DFT results

[DD-PBE0 on HSE06 geometries] beta-Si3N4 in P63/m, Mg on Si's site next to Si on N's site, charge -2, spin 1/2, on the N site with 3 Si at a mean 1.74 Å, about Cs symmetry, nucleus: N with 2 Si at 1.65 to 1.66 Å and 1 Mg at 1.95 Å, 2.8 Å from the atom with the most spin, mean of 2 alike: a_iso(¹⁴N) = 13.8 MHz, ¹⁴N anisotropic hyperfine constant b (A∥ = a + 2b) = 2.63 MHz, CQ(¹⁴N) = 1.49 MHz, N↑ − N↓ in the atom's Voronoi cell = 0.052 electrons
[PBEsol on rescaled r2SCAN geometries] rhodium monosilicide in Pnma, substrate-free layer, 0.93 nm thick, parallel to the (010) plane, 6-layer slab (remark: this method missed its lab check on elements' work functions): work function = 4.85 eV
[DD-r2SCAN] zinc-blende Si₀.₅Ge₀.₅, vacancy–phosphorus defect pair (V_Si–P_Si), ordered-alloy cell, N↑ − N↓ equivalent to 1 μB with defect charge -2 and 0 μB with defect charge -3 (remark: the same atoms are lower as another defect; such values missed their lab check): vertical photoionization energy for electron emission from charge state -3 = 0.16 eV, photon energy of vertical emission on hole capture at charge -3, if radiative = 0.94 eV
[scalar-relativistic r2SCAN] pair of neutral Ta and Hg atoms in vacuum, lowest state found, referenced to the free atoms (remark: not checked against measurements; lacks spin-orbit coupling, which matters here): V(r = 2 Å) = 4.296 eV, V(r = 2.2 Å) = 1.457 eV, V(r = 2.4 Å) = 0.245 eV, V(r = 2.6 Å) = -0.197 eV, V(r = 2.8 Å) = -0.358 eV
[DD-PBE0 on HSE06 geometries] alpha-quartz silicon(IV) oxide in P3₂21, zirconium–arsenic defect pair (Zr_Si–As_Si), charge 0, spin 1/2, about C1 symmetry, nucleus: As with 4 O at 1.72 to 1.86 Å, part of the defect and with the most spin (remark: this charge is never the stable one; the isotropic part lacks core polarization): Fermi contact hyperfine constant of ⁷⁵As = 4154 MHz, axial hyperfine interaction parameter b for ⁷⁵As (where A∥ = a + 2b) = 117 MHz
[r2SCAN] H_O in a-InSnO (In:Sn = 5:1), defect charge +1, H bridging two In at 1.90 and 2.04 Å, H to nearest O 2.69 Å (remark: a learned potential made the glass; this method's wavenumbers just missed their lab check): wavenumber of the stiffest harmonic H mode = 1272 cm-1, net Bader charge of H = -0.48 e
[PBEsol ΔSCF on HSE06 geometries] SiO₂/4H-SiC stack with (0001) and (000-1) interfaces, C atom (bonded to 3 Si at 1.79 to 1.80 Å; 2.4 Å from the defect's centre; 1.0 Å into the 4H-SiC from the interface at the Si face (0001) of 4H-SiC) at a Si vacancy with added 2 H (charge -1; spin moment 1 μB; 3.4 Å into the 4H-SiC from the interface at the Si face (0001) of 4H-SiC) in a stack (remark: atoms' shifts narrowly missed their lab check; one small model of the interface): contribution of initial-state effects to the carbon 1s XPS shift compared with the same atom without the defect = -1.67 eV, final-state contribution to the C 1s core-level shift relative to the same atom without the defect = -0.31 eV
[RPBE//rev-vdW-DF2] the reaction AlH3(N(CH3)3)* → AlH2(N(CH3)3)* + H* on Al-terminated Al3Ta(110) precovered with 7.2 Br per nm², 1.4 nm² cell (remark: the layer has a lower arrangement that the search missed; the surface itself rearranges; may include a further rebuilding of the surface; it binds differently on the clean surface; the clean surface's value is doubtful): transition-state destabilisation relative to the clean surface, both energies referenced to the gas (positive = less stable) = 1.84 eV
[HSE06 (partly with r2SCAN force constants) + T-matrix and Boltzmann transport] zinc-blende indium monoarsenide in F-43m, chromium dopant on an indium site (Cr_In), charge state +1, 2 unpaired electrons, free-carrier scattering neglected, defect concentration 1 × 10²⁰ cm⁻³ (remark: the same calculation in r2SCAN missed its lab check on dopants that give free carriers; the defect's scattering is probably a little low; leaves out scattering by the defect's spin or reorientation): average defect scattering rate of 0.5 THz phonons from the force-constant difference alone = 0.10 ns⁻¹, average defect scattering rate of 1 THz phonons from the force-constant difference alone = 2.8 ns⁻¹, average defect scattering rate of 1.5 THz phonons from the force-constant difference alone = 23 ns⁻¹, average defect scattering rate of 2 THz phonons from the force-constant difference alone = 43 ns⁻¹
[PBE0-D3(BJ)/SMD//B3LYP-D4] scission of the Si-N bond of SiF₃-NHSiH₃ (a Si3N4 model cluster) by OH⁻ in aqueous solution, 1 extra explicit H2O, 1 M etchant, associative mechanism (remark: this method missed its lab check; with so few waters the barrier may be far off; ωB97M-V's Si-N barriers are far below those from measured etch rates): activation free energy at 25 °C (largest rise from the reactants or any earlier minimum) = 63.4 kJ mol⁻¹, per-bond log10 TST rate (rate in s⁻¹) for 1 M etchant at T = 25 °C = 1.7
[HSE06] interstitial chlorine in amorphous Ga₂O₃, mean over 4 sites with 1 Ga around the defect's anion, Fermi level at the conduction band minimum, against ½Cl2 (remark: a learned potential made the glass; not checked against measurements): formation energy at charge -1 = -1.25 eV
[rev-vdW-DF2] C on N's site beside a vacancy of N in free-standing monolayer h-BN (remark: not checked against measurements): pairing energy (positive means attraction) for neutral defects = 2.28 eV